- wurtzite AlN (P63mc), Ge on N's site, net spin 2 μB at charge +3 and 3 μB at charge +2: DD-r2SCAN (remark: one charge is never the lowest (negative U)) generalized coordinate change ΔQ, charge states +3/+2 5.81 amu^½ Å, peak atomic displacement for the +3/+2 charge-state pair 0.62 Å
- cubic TiN (Fm-3m), vacancy-mediated Na diffusion, replacing titanium, with a titanium-site vacancy as its partner: r2SCAN (remark: not checked against measurements; activation energies built on it missed their lab check) E$_{m}$ (3D) 3.77 eV, highest transition-state energy among the impurity hops, referenced to the ground-state impurity–vacancy complex 2.56 eV
- the gas-phase reaction Mo(OMe)4 → Mo(OMe)3 + OMe: r2SCAN-D4//PBE0-D3(BJ) (remark: not checked against measurements; a ground state's spin is unsure) enthalpy of bond dissociation at 298 K 303.7 kJ mol⁻¹
- an isolated pair of neutral K and Hf atoms, lowest electronic state found, spin-unrestricted: scalar-relativistic r2SCAN net number of unpaired electrons at 1.3 Å 3, net number of unpaired electrons at 1.4 Å 3, net number of unpaired electrons at 1.5 Å 3, net number of unpaired electrons at 1.6 Å 3, net number of unpaired electrons at 1.8 Å 3, net number of unpaired electrons at 2 Å 3
- gaseous Mo(O2CH)2, name: bis(formato)molybdenum: ωB97M-V without VV10//ωB97X-D3(BJ) (remark: not checked against measurements) static isotropic electronic polarizability α$_{iso}$ 10.3 Å3
- Kr + Pb system (two neutral atoms in free space), lowest-lying state found, central collision (b = 0), energy in the centre-of-mass frame: scalar-relativistic ωB97M-V (remark: not checked against measurements) apsis of the collision at 300 eV 0.977 Å, apsis of the collision at 1000 eV 0.723 Å, apsis of the collision at 3000 eV 0.524 Å
- uncovered W(110) vs. NH$_{2}$/NH-terminated amorphous Si$_{3}$N$_{4}$ (4.3 and 4.3 per nm² respectively), initial uptake of methoxo(methyl)bis(methylcyclopentadienyl)hafnium after the inhibitor (dimethylamino)trimethylsilane (100 Pa; a layer with a one-molecule gap in each cell wherever it stays), partial pressure of the precursor: 10 Pa: transition-state theory on rev-vdW-DF2//r2SCAN+rVV10 (no better than guessing on published processes) (remark: this method missed its lab check on sticking probabilities; first steps on ideal surfaces, not a film's selectivity; one patch of a glass that a learned potential made; the slab has a lower form; this approach missed its lab check on selectivity; uptake on W(110) is rough) log10 of the relative uptake rate on W(110) versus Si$_{3}$N$_{4}$ at 150 °C 10.1
- an O vacancy with added N near the interface of amorphous Al2O3 on amorphous InGaZnO4, 2.5 Å into the amorphous InGaZnO4 from interface 2: HSE06 (remark: one site in one model; a nearby site is lower; a lower state of another sort isn't counted; a lower structure may be missing; includes a wider rearrangement of the stack; an unsure charge correction; not checked against measurements) binding energy E$_{b}$ referenced to an isolated N atom, positive for a bound state, for the Fermi level at the valence band maximum of amorphous InGaZnO$_{4}$ 5.58 eV, binding energy E$_{b}$ referenced to an isolated N atom, positive for a bound state, for the Fermi level at the middle of the amorphous InGaZnO$_{4}$ band gap 4.26 eV
- amorphous Ga-Zn oxide (Ga:Zn = 1:2), defect-free, quenched sample 1: r2SCAN ΔSCF (remark: such values missed their lab check; a learned potential made the glass) change in the mean core-level separation E$_{b}$(O 1s) − E$_{b}$(Ga 2p) compared with the β-Ga$_{2}$O$_{3}$ crystal -0.09 eV, Δ(ΔBE) vs. crystalline ZnO (mean O 1s BE minus mean Zn 2p BE) -0.19 eV
- step H$_{2}$O* + Cl* → HCl* + OH* on the Si-terminated (112) facet of the tetragonal phase of MoSi$_{2}$: r2SCAN+rVV10//rev-vdW-DF2 (remark: not checked against measurements) reaction energy with each species adsorbed separately 0.40 eV
- diamond cubic Si, C–Pt defect pair (C$_{\mathrm{i}}$–Pt$_{\mathrm{Si}}$), charge +1, spin 1/2, about Cs symmetry, nucleus: Si with 4 Si at 2.32 to 2.36 Å, 3.29 Å from the atom with the most spin, mean of 2 alike: r2SCAN on HSE06 geometries (remark: the isotropic part lacks core polarization) ²⁹Si isotropic hf coupling (A$_{xx}$ + A$_{yy}$ + A$_{zz}$)/3 -49.5 MHz, anisotropic ²⁹Si hyperfine constant b (A∥ = a + 2b) -5.99 MHz
- 4H-SiC (P63mc), interstitial Pd: r2SCAN (remark: the spin is unsure; a lower state may be missing) number of unpaired electrons per defect of charge +2 0.0, number of unpaired electrons per defect of charge +1 1, number of unpaired electrons per defect of charge 0 0.0, on-site magnetic moment of Pd in the +1 charge state, integrated over the PAW sphere 0.15 μB
- tantalum occupying one tungsten site in a single layer of 2H-WSe$_{2}$ in vacuum with both in-plane lattice constants expanded by 2%: rev-vdW-DF2 (remark: such values missed their lab check) ε(0/−1) − E$_{v}$ 0.43 eV, E$_{c}$ − ε(0/−1) 0.93 eV, charge-state transition energy E(0/-1) on the absolute vacuum scale -4.97 eV
- gaseous WF3(NH2), name: amidotrifluorotungsten: ωB97X-D3(BJ) shortest center-to-ligand W-F distance 1.837 Å, longest center-to-ligand W–F distance 1.866 Å, r(W-N) 1.927 Å, smallest F–W–F bond angle 93 °, ∠(F–W–F)_max 175 °, smallest F–W–N bond angle 87 °
- rutile TiO2 with 1 Hf for Ti in 8 formula units, (101) film clamped to the lattice of MoO2, space group P1, the ideal rutile cell's axes: PBEsol (remark: the same calculation in r2SCAN+rVV10 missed its lab check; for one orientation of the dopants; the cell is polar, so this may be a frozen ferroelectric's response; r2SCAN+rVV10 missed a lab check of how strain shifts anatase's soft mode; undoped rutile TiO2 comes out much too soft) soft-mode frequency along the a axis 54 1/cm, soft TO mode frequency for E ∥ b 54 1/cm, ω$_{soft}$ (E ∥ c) 88 1/cm, a-axis soft-mode contribution normalized to the a-axis ionic dielectric constant 0.13, soft-mode dielectric strength normalised to the sum over all polar phonons (E ∥ b) 0.19, soft-mode share of the c-axis lattice permittivity 0.35
- gaseous CF3COF, name: trifluoroacetyl fluoride: binary-encounter-Bethe (BEB) theory on Hartree-Fock orbitals with an ωB97M-V threshold (remark: not checked against measurements) electron-impact TICS at 200 eV 6.94 Å², electron-impact TICS at 500 eV 4.70 Å², electron-impact TICS at 1000 eV 3.02 Å²
- InGaZnO$_{4}$ quenched into the amorphous state at 270 K ps⁻¹, Ga atom (bonded to 4 O at 1.80 to 1.91 Å) (the lower in coupling of 2 such), pristine, quenched model 7: LAK on r2SCAN geometries (remark: such values missed their lab check; a learned potential made the glass) C_Q (e²qQ/h) of ⁷¹Ga 22.2 MHz
- gas-phase reaction Rh(thd)(C2H4)2 + H2 → RhH(C2H4)2 + Hthd, thd: 2,2,6,6-tetramethyl-3,5-heptanedionato: ωB97M(2)//PBE0-D3(BJ) (remark: not checked against measurements; the saddle lies below the separated products; oxidative addition wasn't searched) H$_{TS}$ − ΣH(separated reactants) at 298 K, one step 129.8 kJ mol⁻¹
- wurtzite GaN (P6$_{3}$mc), Ti at the Ga position (TiGa), charge 0, spin 1/2, about Cs symmetry, nucleus: Ti with 4 N at 1.99 to 2.04 Å, part of the defect and with the most spin: DD-PBE0 on HSE06 geometries (remark: transition-metal guests' couplings missed their lab check; the orbital term is left out, and may be large) anisotropic HFCC b(⁴⁷Ti) in A∥ = A$_{iso}$ + 2b 15.9 MHz
- interstitial H near the a-ZrO$_{2}$/a-Al$_{2}$O$_{3}$ interface, depth of 5.8 Å in amorphous ZrO$_{2}$ from interface 2, 1 O neighbor(s) in charge state +1, 2 Zr neighbor(s) in charge state -1: TASK (remark: one site in one model; a metastable level in HSE06; the H stays a proton, with its electrons on the stack's own atoms; the same calculation in HSE06 missed its lab check) Fermi level above the amorphous ZrO$_{2}$ VBM at which charge states 0 and -1 have equal formation energy 2.38 eV
- aqueous cleavage of the Si-O bond of SiF3-OSO2OH (a cluster model of SiO2 in sulfuric acid) by HF2⁻, microsolvated by 3 extra waters, 1 mol/L etchant, associative route: PBE0-D3(BJ)/SMD//B3LYP-D4 (remark: this method missed its lab check) G$_{rel}$ of the reactant complex (RC) at 25 °C, with the infinitely separated reactants set to zero -67.8 kJ mol⁻¹, Gibbs free energy at 25 °C of adduct intermediate Int1 referenced to the infinitely separated reactants -112.4 kJ mol⁻¹, ΔG(separated reactants → transition state 2) for forming the Si–O bond at 25 °C -89.4 kJ mol⁻¹, G(INT2, adduct) − G(separated reactants) at 25 °C -106.2 kJ mol⁻¹, ΔG‡(TS3) relative to separated reactants (Si–O scission + 2 H transfers, 25 °C) -93.6 kJ mol⁻¹, Gibbs free energy change from the separated reactants to the product complex at 25 °C -137.1 kJ mol⁻¹
- HCl on α-quartz SiO$_{2}$(0001) with 9.7 geminal silanols per nm², molecular adsorption, coverage 0.70 nm⁻²: RPA+rSE@PBEsol//r2SCAN+rVV10 (remark: not checked against measurements) adsorbate binding energy E$_{b}$ (more negative = stronger binding) -0.20 eV
- single Ga interstitial in bond-switching amorphous SiO$_{2}$ of ordinary density, E$_{F}$ at midgap: r2SCAN (remark: not checked against measurements; the glass is a bond-switching model) most stable charge state 1 e
- reaction MoOCl(OH)⁺(g) → MoOCl(g) + OH⁺(g): ωB97M-V//ωB97X-D3(BJ) (remark: not checked against measurements) 0 K dissociation energy 8.81 eV
- single Nb atom on freestanding pristine monolayer 1H-WS$_{2}$: HSE06+rVV10 on r2SCAN+rVV10 geometries (remark: the same calculation in r2SCAN+rVV10 missed its lab check; a lower state that displaces an atom of the sheet isn't counted) binding energy at the most stable site, relative to the free atom (positive = bound) 2.10 eV
- hydroxylated monoclinic ZrO2(-111), with 2.3 terminal OH, 2.3 bridging OH and 2.3 H2O per nm², etch step *Zr + *OH + HF(g) → *Zr-F + H2O(g) (HF turning OH into H2O), simulation box with 1.33 nm² in-plane area: HSE06-D3(BJ)//r2SCAN+rVV10 (remark: not checked against measurements; a better way to the gas may need less) E$_{des}$ of the gaseous product 1.10 eV
- a-Si$_{3}$N$_{4}$ with 4.3 NH$_{2}$/nm² and 4.3 NH/nm², MoO2Cl2 adsorbed on a full inhibitor layer of acetic acid (bound by AcOH + NH2* → C2H3O2* + NH3; 4.3 per nm²), 1.16 nm² of surface per supercell: optB88-vdW//r2SCAN+rVV10 (remark: not checked against measurements; one patch of a glass that a learned potential made; the slab has a lower form) adsorption energy of the intact molecule, negative when bound -1.04 eV
- transition state of the gas-phase ligand metathesis of MoOCl$_{4}$ with Si$_{2}$H$_{6}$ yielding MoH(O)Cl$_{3}$ and SiH$_{3}$SiH$_{2}$Cl, reaction path with 2S+1 = 1: ωB97X-D3(BJ) d(Mo–Cl) of the breaking bond 2.57 Å, Mo-Cl Mayer bond order (breaking bond) 0.58, d(Si–H) of the breaking bond 1.64 Å, Si-H Mayer bond order (breaking bond) 0.40, length of the forming Mo–H bond 1.78 Å, BO_Mayer(Mo–H) of the forming bond 0.48
- gaseous AuBr3, name: gold tribromide: PBE0-D3(BJ)//ωB97X-D3(BJ) E$_{el}$(S = 1) − E$_{el}$(S = 0) 0.44 eV
- Ge–N bond cleavage in Ge(OH)$_{3}$-NH$_{2}$ (a cluster model of an oxidized germanium nitride surface) by OH⁻ in aqueous solution, microsolvated by 3 extra waters, 1 mol/L etchant, associative route: PBE0-D3(BJ)/SMD//B3LYP-D4 (remark: this method missed its lab check) G$_{rel}$ of the reactant complex (RC) at 25 °C, with the infinitely separated reactants set to zero -3.9 kJ mol⁻¹, Gibbs energy of activation for TS1 measured from the separated reactants (Ge-O formation and H transfer, 25 °C) 26.9 kJ mol⁻¹, Gibbs free energy at 25 °C of adduct intermediate Int1 referenced to the infinitely separated reactants -1.6 kJ mol⁻¹, ΔG‡(TS2, H transfer) measured from the separated reactants at 25 °C 12.0 kJ mol⁻¹, G(INT2, adduct) − G(separated reactants) at 25 °C 0.5 kJ mol⁻¹, ΔG(separated reactants → H-transfer TS3) at 25 °C -0.8 kJ mol⁻¹
- Ru (0001), bare, (cyclopentadienyl)tris(dimethylamido)hafnium adsorbed on a full inhibitor layer of 3-hexyne (bound by hexyne → C6H9* + ½ H2; 3.2 per nm²), 1.57 nm² of surface per supercell: optB88-vdW//r2SCAN+rVV10 (remark: not checked against measurements) adsorption energy of the intact molecule, negative when bound -1.04 eV
- fluorinated wurtzite ZnO(10-10), with 11.9 F per nm², reaction Zn(C2H5)* + F* → Zn vacancy + ZnF(C2H5)(g) at a top Zn atom (originally bonded to 4 F and 1 O), 1.34 nm² cell: r2SCAN+rVV10 (remark: not checked against measurements; the surface is metastable, as it has a lower form) energy to desorb the etch product 1.87 eV